DFT results

r²SCAN-D4//ωB97X-D3(BJ) run on gas-phase dissociative ionization e⁻ + AsHMe → AsH + CH3⁺ + 2 e⁻ (remark: not checked against measurements) finished: thermochemical threshold energy at 0 K = 12.52 eV
r²SCAN+rVV10 run on Pca2₁ ZrO₂ with Y on 6.25% and Ta on 6.25% of the cation sites, cell and ions relaxed to zero stress, single Zr₂₈Y₂Ta₂O₆₄ SQS cell finished: volume per cation site = 34.02 Å³, mean polar displacement of the anions from their fluorite sites = 0.285 Å
ωB97M-V//ωB97X-D3(BJ) run on Se(OH)⁺ + OH⁻ channel in the electron-impact ion-pair dissociation of gas-phase Se(OH)₂ (remark: not checked against measurements) finished: thermochemical threshold energy at 0 K = 10.27 eV
harmonic transition-state theory on RPBE//rev-vdW-DF2 run on the reaction SiCl3F* → SiCl3* + F* on Co/Si-terminated CoSi(100) (remark: DFT didn't follow the whole path; the reactant is unbound in this method, so this means little) finished: log10 of the forward rate constant in s⁻¹ (200 °C) = 7.6, log10 of the forward rate constant in s⁻¹ (300 °C) = 8.4, log10 of the forward rate constant in s⁻¹ (400 °C) = 9.0
LAK ΔSCF on r²SCAN geometries run on amorphous mixed oxide of indium, gallium and zinc in the atomic proportions 2:2:1, O atom (of those within 4 Å) whose 1s level changes most at interstitial H (charge -1) (remark: not checked against measurements; a learned potential made the glass; without the cell's charged background, about 0.2 eV higher per unit of positive charge; some sites aren't minima in HSE06; some sites include a lasting rearrangement of the glass; most sites probably have a lower form) finished: core-level O 1s binding-energy shift (relative to its element's mean in the defect-free film, mean over the 3 sites where it's bonded to 4 In) = -0.72 eV, core-level O 1s binding-energy shift (relative to its element's mean in the defect-free film, mean over the 3 sites where it's bonded to 1 In and 2 Ga) = -0.22 eV, core-level O 1s binding-energy shift (relative to its element's mean in the defect-free film, mean over the 4 sites where it's bonded to 1 In, 1 Ga and 1 Zn) = -0.45 eV
r2SCAN run on interstitial H in amorphous In-Ga oxide (In:Ga = 1:2), mean over sites (remark: a learned potential made the glass; not checked against measurements; the RPA puts such levels lower in energy) finished: transition level below conduction band (+1/-1, counting only the hydride at -1) = -0.90 eV
PBEsol + Boltzmann transport with a constant relaxation time run on La3Sn7 (Cmmm), r2SCAN structure, axes a < c < b (remark: the same calculation in r2SCAN missed its lab check on Hall coefficients for a constant mean free path) finished: ordinary weak-field Hall coefficient at 295 K (negative if electron-like) (field along a) = 0.097 ×10⁻¹⁰ m³/C, ordinary weak-field Hall coefficient at 295 K (negative if electron-like) (field along b) = -5.97 ×10⁻¹⁰ m³/C, ordinary weak-field Hall coefficient at 295 K (negative if electron-like) (field along c) = 11.3 ×10⁻¹⁰ m³/C, ordinary weak-field Hall coefficient at 295 K (negative if electron-like) (averaged over directions) = 1.82 ×10⁻¹⁰ m³/C
PBEsol (partly with r²SCAN force constants) + T-matrix and Boltzmann transport run on 3C-SiC (F4̄3m), As substitutional on Si (As_Si), net charge +1 per defect, number density 1 x 10^20/cm^3, scattering by free charge carriers excluded (remark: the same calculation in r2SCAN missed its lab check on dopants that give free carriers; the defect's scattering is probably a little low; may not be converged in the phonon mesh) finished: lattice thermal conductivity at 300 K (free paths limited by boundaries to 20 nm) = 30.8 W/(m K), lattice thermal conductivity at 300 K (free paths limited by boundaries to 100 nm) = 70.3 W/(m K), lattice thermal conductivity at 300 K (free paths limited by boundaries to 1000 nm) = 126 W/(m K)
HSE06 at r²SCAN's lattice run on beta-Ga₂O₃, H in an interstitial position next to a Mg substitutional on Ga (Hᵢ–Mg_Ga), charge 0, at a 6-fold site of Ga, C1 symmetry, local vibrational mode: the 2nd highest of 2, a bend or wag of H across its bond to O finished: harmonic wavenumber = 1143 cm-1
B2GP-PLYP-D3(BJ)//ωB97X-D3(BJ) run on gas-phase dissociation InCl(OEt) → InCl + OEt (remark: not checked against measurements; a structure keeps a stray imaginary mode) finished: bond dissociation energy at 0 K = 1.03 eV
HSE06 (relaxed in HSE06) + transition-state theory with r²SCAN prefactors run on V_O in a-InGaZnO₄ (cooling rate 270 K/ps), number of atoms: 168, sample index: 4 (remark: a learned potential made the glass; not checked against measurements; corrected for the glass's own relaxation) finished: activation energy of the defect's diffusivity (charge +2, 100 to 400 °C) = 1.79 eV, log10 of the diffusivity's Arrhenius prefactor in cm²/s (charge +2, 100 to 400 °C) = -1.5
DD-RSH-CAM run on wurtzite AlN (P63mc), interstitial Mo (remark: a lower state may be missing; less sure for a partly filled d or f shell; the guest may have taken a host atom's site; this method missed its lab check) finished: transition level above valence band (+4/+3) = 0.98 eV, transition level below conduction band (+4/+3) = 5.41 eV
r2SCAN run on alpha-Al₂O₃, H in an interstitial position next to the O vacancy (Hᵢ–V_O), charge -1, C1 symmetry, local vibrational mode: the highest of 3, mainly a stretch of Al-H (remark: rough, as the stretch pulls hard on its neighbours) finished: harmonic wavenumber = 2245 cm-1, harmonic wavenumber (D in place of the defect's H) = 1609 cm-1
r²SCAN+rVV10 run on β-Si3N4(0001) with 6.0 NH2 and 6.0 NH per nm², band of the rock of NH2 bonded to Si (mixed with the rock of CH3 bonded to Si; one mode per cell) at the reacting site after the step N-H* + SiMe3Cl → N-SiMe3* + HCl, 1.5 nm² cell (remark: not checked against measurements; the product may have lower forms) finished: infrared intensity (per cell, field normal to the surface) = 0.8 km/mol
r²SCAN+rVV10 run on Fe-substituted wurtzite AlN (4.17% cation-site substitution), cell and ions relaxed to zero stress, single Al₄₆Fe₂N₄₈ SQS cell finished: static permittivity perpendicular to c (at fixed strain) = 8.01, static permittivity along c (at fixed strain) = 9.45
RPBE ΔSCF on r²SCAN+rVV10 geometries run on clean CoSi₂(111) with the surface stacking sequence Si/Co/Si, C atom (bonded to 3 H and C; one of 4 alike) of intact adsorbed Hf(NEtMe)4, surface coverage 0.91 nm⁻² (remark: not checked against measurements; the hole is probably overscreened in this small cell) finished: core-level C 1s binding-energy shift (relative to C bonded to 3 H and C in gaseous Hf(NEtMe)4, after adding the adsorbate-free surface's work function) = 0.45 eV
HSE06 run on monoclinic HfO₂, O vacancy next to a La substitutional on Hf (V_O–La_Hf), O site type: 3 × Hf at mean 2.08 Å, spin polarization 0 μB at q = -1 and 1 μB at q = -2 (remark: such barriers missed their lab check, and real ones can be far lower) finished: classical capture barrier from the configuration-coordinate curves (electron capture at charge -1) = 0.10 eV
rev-vdW-DF2 run on SiClI2 adsorbed on Si-terminated TaSi2(10-12) finished: shortest bond from adsorbate Si to surface Ta = 2.56 Å, shortest bond from adsorbate I to surface Si = 3.10 Å, shortest bond from adsorbate I to surface Ta = 3.11 Å, Cl-Si bond length within the adsorbate = 2.10 Å, longest Si-I bond length within the adsorbate = 2.71 Å
r²SCAN+rVV10//rev-vdW-DF2 run on atomic O adsorbed on Ir(111) precovered with 5.0 O per nm², 1.61 nm² cell (remark: the same calculation in rev-vdW-DF2 missed its lab check on clean surfaces) finished: formation energy (against H2O(g) and H2(g)) = 0.70 eV
PBEsol on r²SCAN+rVV10 geometries run on a free-standing (001) film of 6 cation layers cut from polar orthorhombic (Pca21) HfO2, polar axis c, 1×2 cell, with 2 × (OH⁻ added on the positive face and H⁺ added on the negative face), doped with 1 La for Hf and 1 F for O per 52 Å² cell, dopants in the outermost cation layer at the polarization's negative face (remark: not checked against measurements) finished: solution energy (taking up hexagonal La2O3 and HF and giving off monoclinic HfO2 and H2O) = -2.651 eV per La
transition-state theory on optB88-vdW//r²SCAN+rVV10 (no better than guessing on published processes) run on uncovered Mo(110) compared with a NH₂/NH₃ (3:1)-terminated AlN(0001) surface, one group per top Al atom, initial uptake of MoO2Cl2 after the inhibitor (dimethylamino)trimethylsilane (100 Pa; a full layer wherever it stays), 10 Pa precursor partial pressure (remark: r2SCAN+rVV10 missed its lab check on sticking probabilities; first steps on ideal surfaces, not a film's selectivity; the limits are for a further step that takes 1 s or no time; this approach missed its lab check on selectivity; uptake on AlN is rough; uptake on Mo(110) may be too high) finished: lower limit of log10 of the uptake rate on Mo(110) over that on AlN (250 °C) = 3.0, lower limit of log10 of the uptake rate on Mo(110) over that on AlN (400 °C) = 3.7, lower limit of log10 of the uptake rate on Mo(110) over that on AlN (550 °C) = 4.0, upper limit of log10 of the uptake rate on Mo(110) over that on AlN (250 °C) = 6.0, upper limit of log10 of the uptake rate on Mo(110) over that on AlN (400 °C) = 5.9, upper limit of log10 of the uptake rate on Mo(110) over that on AlN (550 °C) = 5.9
PBEsol on r²SCAN+rVV10 geometries run on free-standing (112) slab of tetragonal (P42/nmc) Hf₀.₅Zr₀.₅O₂ with 8 cation layers, indexed using lattice parameters 3.6, 3.6 and 5.2 Å, alternating planes of hafnium and zirconium, uptake of 3 NH₃ per 37 Å² cell on each face (remark: not checked against measurements) finished: energy of the crystal that it was cut from relative to the bulk monoclinic (P21/c) phase = 106.6 meV per cation
PBEsol run on rutile TiO₂ with 2 Ti replaced by Al and 1 oxygen vacancy in a supercell of 8 formula units, most stable structure found, P1 symmetry, monodomain (101) film epitaxially constrained to MoO₂, axes referred to ideal rutile, evaluated at fixed strain and 0 K (remark: the same calculation in r2SCAN+rVV10 missed its lab check; the cell is polar, so this may be a frozen ferroelectric's response; undoped rutile TiO2 comes out much too soft) finished: lowest principal static permittivity = 17.2, middle principal static permittivity = 45.8, highest principal static permittivity = 133
HISS + one-dimensional multiphonon theory with HSE06 coupling run on quartz (SiO₂) (P3₂21), O vacancy next to a Sn substitutional on Si (V_O–Sn_Si), net magnetization 0 μB (q = 0), 1 μB (q = -1) (remark: such values missed their lab check badly, and real capture can be far faster) finished: direct multiphonon capture cross-section at 300 K (electron capture at charge 0) = 9.2e-15 cm²